Simulation summary

## ZrHfI₄Cl₂ (Pm), 2/2 SL
optPBE-vdW results
remark: doubtful: the cells may differ in a second way, such as a distortion that only some of them made, so their differences needn't come from the stated change
electronic DOS in a window of about ±0.4 eV centered on the Fermi energy: 0.415 states/eV per atom

## GaInHf₄C₂ (P3̄m1), 3/3 SL
DFT-PBEsol results
electronic DOS in a window of about ±0.4 eV centered on the Fermi energy: 0.295 states/eV per atom

## tetragonal YSi₂
DFT-HSE06 results
electronic DOS in a window of about ±0.4 eV centered on the Fermi energy: 0.329 states/eV per atom

## Pd₃Sc₂Y (P4/mmm)
DFT-r2SCAN results
electronic DOS in a window of about ±0.4 eV centered on the Fermi energy: 0.624 states/eV per atom

## Sc2BiSb (P3m1), 2 + 2 superlattice
DFT-r2SCAN results
electronic DOS in a window of about ±0.4 eV centered on the Fermi energy: 0.213 states/eV per atom

## rutile RuO₂
SCAN+rVV10 results
electronic DOS in a window of about ±0.4 eV centered on the Fermi energy: 0.565 states/eV per atom

## CuAlPd₂ (Pmma), 2/2 SL
DFT-r2SCAN results
electronic DOS in a window of about ±0.4 eV centered on the Fermi energy: 0.265 states/eV per atom

## Sn₂Rh₃Ir₃ (R3̄m), 1/1 SL
DFT (LDA) results
electronic DOS in a window of about ±0.4 eV centered on the Fermi energy: 1.082 states/eV per atom

## CoIrW₂ (P4/mmm)
DFT-r2SCAN results
electronic DOS in a window of about ±0.4 eV centered on the Fermi energy: 0.524 states/eV per atom

## Os8AlGa (P4/n), 2 + 2 superlattice
optPBE-vdW results
electronic DOS in a window of about ±0.4 eV centered on the Fermi energy: 1.013 states/eV per atom

## SnTi₆GeN₂ (C2/m), 2/2 SL
DFT-r2SCAN results
electronic DOS in a window of about ±0.4 eV centered on the Fermi energy: 0.581 states/eV per atom

## Cu₅RhMoTa (Cm), 2/2 SL
DFT-r2SCAN results
electronic DOS in a window of about ±0.4 eV centered on the Fermi energy: 0.736 states/eV per atom

## Al₃Ni₂CoPtRu (R3m), 2/2 SL
DFT-HSE06 results
electronic DOS in a window of about ±0.4 eV centered on the Fermi energy: 0.286 states/eV per atom
DOS spin polarization near EF: -14.01 %
largest on-site spin moment: 2.288 μB

## Pb₂Ir₃Co₃Ca₄ (R3̄m), 1/1 SL
BEEF-vdW results
electronic DOS in a window of about ±0.4 eV centered on the Fermi energy: 0.963 states/eV per atom
DOS spin polarization near EF: -32.89 %
largest on-site spin moment: 1.272 μB

## BiSnNiSb (Pm), 1/1 SL
DFT-PBEsol results
electronic DOS in a window of about ±0.4 eV centered on the Fermi energy: 0.575 states/eV per atom

## In₂Ru₄WTa (R3̄m), 2/2 SL
DFT-PBEsol results
electronic DOS in a window of about ±0.4 eV centered on the Fermi energy: 0.797 states/eV per atom

## InTi₂Hf₂ (Pmmm), 1/1 SL
v2-sregTM results
electronic DOS in a window of about ±0.4 eV centered on the Fermi energy: 1.180 states/eV per atom

## Cu₂Ir₄TiZr (P4/mmm), 1/1 SL
DFT (LDA) results
remark: doubtful: the average over energy may be far from the value at the Fermi level itself, and can even change the other way
electronic DOS in a window of about ±0.4 eV centered on the Fermi energy: 0.722 states/eV per atom

## Pd₂V (Immm)
DFT (LDA) results
electronic DOS in a window of about ±0.4 eV centered on the Fermi energy: 0.803 states/eV per atom

## Ir₃PuB₂ (P6/mmm)
DFT-r2SCAN results
electronic DOS in a window of about ±0.4 eV centered on the Fermi energy: 0.524 states/eV per atom
DOS spin polarization near EF: 68.89 %
largest on-site spin moment: 5.291 μB

## Cr4BC (P4/nbm), 1 + 1 superlattice
DFT-PBEsol results
electronic DOS in a window of about ±0.4 eV centered on the Fermi energy: 0.836 states/eV per atom
modulus of rigidity (Hill average): 188.0 GPa
Hill-averaged Young's modulus: 475.0 GPa
polycrystalline Poisson's ratio ν (Hill average): 0.263
longitudinal wave velocity of the polycrystalline aggregate: 9.021 km/s
vt (polycrystal): 5.112 km/s

## InZrHfMg (Pmma), 1/1 SL
DFT-HSE06 results
electronic DOS in a window of about ±0.4 eV centered on the Fermi energy: 0.666 states/eV per atom

## InAgSeS (R3m), 1/1 SL
AM05 results
remark: doubtful: the average over energy may be far from the value at the Fermi level itself, and can even change the other way
electronic DOS in a window of about ±0.4 eV centered on the Fermi energy: 0.326 states/eV per atom

## AlTiZrHfN (Amm2), 1/1 SL
vdW-DF3-opt2 results
electronic DOS in a window of about ±0.4 eV centered on the Fermi energy: 0.584 states/eV per atom

## V3Cr3Sn2 (R32), 1 + 1 superlattice
r2SCAN+rVV10 results
electronic DOS in a window of about ±0.4 eV centered on the Fermi energy: 0.657 states/eV per atom

## AlFeMn₂ (P4/mmm)
vdW-DF results
electronic DOS in a window of about ±0.4 eV centered on the Fermi energy: 0.896 states/eV per atom
DOS spin polarization near EF: 8.52 %
largest on-site spin moment: 1.812 μB

## PtPdV (Pmmm), 1/1 SL
DFT-r2SCAN results
electronic DOS in a window of about ±0.4 eV centered on the Fermi energy: 0.731 states/eV per atom
modulus of rigidity (Hill average): 100.6 GPa
Hill-averaged Young's modulus: 265.1 GPa
polycrystalline Poisson's ratio ν (Hill average): 0.317
longitudinal wave velocity of the polycrystalline aggregate: 5.240 km/s
vt (polycrystal): 2.710 km/s

## GaAu₃Se₄ (I4̄2m)
WC results
electronic DOS in a window of about ±0.4 eV centered on the Fermi energy: 0.507 states/eV per atom

## Cu₂MgCa (P4/mmm)
WC results
electronic DOS in a window of about ±0.4 eV centered on the Fermi energy: 0.442 states/eV per atom

## Ni₂Rh₄WTa (Cm), 2/2 SL
DFT-PBEsol results
electronic DOS in a window of about ±0.4 eV centered on the Fermi energy: 0.646 states/eV per atom

## Sn₂GaZr (I4/mmm)
DFT-r2SCAN results
electronic DOS in a window of about ±0.4 eV centered on the Fermi energy: 0.610 states/eV per atom

## InCo₂Mg (P4/mmm)
TM results
electronic DOS in a window of about ±0.4 eV centered on the Fermi energy: 1.008 states/eV per atom